First-principles data

MgSn2Br6 [P-31m, trigonal] by PET-MAD-S 1.6+D3(BJ) (machine-learned potential) → c44 19.51 GPa, Poisson's ratio (Voigt–Reuss–Hill average) 0.336, longitudinal wave velocity of the polycrystalline aggregate 3.332 km s⁻¹, transverse elastic wave velocity in the polycrystal 1.656 km s⁻¹, θ_D from the mean sound velocity 176.1 K
Cd5STe4(11-20) surface [R3m, rhombohedral], 6.8 Å film by PBE+D3 → computed smallest direct gap 1.729 eV
Ti3Co3Ge2Si [P3], neutral Ti vacancy, 27-atom cell, from the pure elements by DFT (PBEsol) → ΔE_f 2.89 eV
PtCu3(100) surface [P2/m, monoclinic], 4.2 Å film by DFT (PBEsol) → density of electronic states g(E) within roughly 0.2 eV on either side of the Fermi level 0.671 states/eV per atom
PtPdSi2 [Pmn21, orthorhombic] by PET-OMat-S (machine-learned potential) → G_VRH 64.88 GPa, Young's modulus E in the Hill approximation 171.1 GPa
Sn2S3Se [C2/m], sheet, 2 layers by HSE06@PBE → computed energy band gap 1.66 eV
VWMo2Si8 [I-4m2, tetragonal], neutral silicon monovacancy (v_Si) (next to 3 Mo, 5 Si and 2 W), 24-atom cell, from the pure elements by PET-OMat-S (machine-learned potential) → ΔE_f 2.72 eV
antimony tribromide (SbBr3) [C2/m, monoclinic] by HSE06@PBE → computed smallest direct gap 2.870 eV
gallium phosphide (GaP), (110)-oriented surface, 5.8 Å film by PBE+D3(BJ) → conduction band minimum below the vacuum level 4.90 eV; vs lab value: electron affinity = 3.45 eV (single crystal, (110) face, cleaved surface, approximate preliminary value, photoemission)
Ge5SSe2Te2 [Cm], (010) surface, 8.0 Å film by HSEsol → conduction band minimum below the vacuum level 3.98 eV
Ga3Al2P5 [Cm, monoclinic], neutral antisite gallium on the aluminum sublattice (GaAl) (site 2 of 2), 30-atom cell by HSE06@PBE → computed maximum gap around the Fermi energy 2.267 eV, computed HOMO-LUMO energy gap ΔE_HL 2.267 eV
BiSbSTe2, 2D form by vdW-DF2 → valence band maximum below the vacuum level 5.38 eV
Pb4S3Se(11-20) surface [R-3m, rhombohedral], 4.2 Å film by DFT (PBE) → computed energy band gap 1.68 eV
monoclinic hafnium oxide(001) surface, 10.3 Å film by DFT (LDA) → conduction band minimum below the vacuum level 3.77 eV; vs lab value: HfO2 (phase not stated): electron affinity = 2.5 eV
InGaNSb [P3m1, trigonal] by MACE-MPA-0 (machine-learned potential) → volume 22.4 Å³/atom
SnGeW2O10 [Pm, monoclinic] by SevenNet-0 (machine-learned potential) → bulk modulus B_0 19 GPa
LaSO(110) surface [Cmce, orthorhombic], 8.0 Å film by HSE06+D3(BJ) → computed smallest direct gap 3.013 eV
wurtzite MgTe [P63mc], (10-10) surface, 16.0 Å film by DFT (r2SCAN) → valence band maximum below the vacuum level 6.11 eV
strontium zirconate (SrZrO3) [Pnma, orthorhombic] by DFT (PBEsol) → formation energy -3.42 eV atom⁻¹; vs lab value: formation enthalpy = -1767.3 kJ/mol (298 K)
ZrTiCu2 [P4/mmm, tetragonal] by EAM (force field) → lowest zone-center optical phonon frequency (negative if imaginary) 155.6 cm⁻¹
HgZnSTe [Pmm2, orthorhombic], gallium substitutional on zinc (GaZn), 1 in 8 by DFT (PBE) → lattice constant a 4.217 angstrom, cell length b 4.359 angstrom, lattice parameter c 6.158 angstrom, mean dopant-site bond length (CN = 4) 2.531 angstrom, ΔV/V (per-atom volumes) 1.156 %
lanthanum oxyselenide (La2O2Se) [P-3m1, trigonal], europium substitutional on lanthanum (EuLa), 1 in 12 by DFT (PBEsol) (remark: doubtful) → net spin magnetic moment per cell 6.169 Bohr magnetons, maximum atom-resolved spin moment 6.116 Bohr magnetons
In2BAs3(100) surface [Imm2, orthorhombic], 5.9 Å film by PW91 → conduction band minimum below the vacuum level 4.38 eV
TaNbN2 [P-6m2, hexagonal], neutral antisite niobium on the tantalum sublattice (NbTa), 36-atom cell by DFT (LDA) → mean outward NN displacement Δr around the defect 0.009 angstrom, max. displacement of host atoms 0.009 angstrom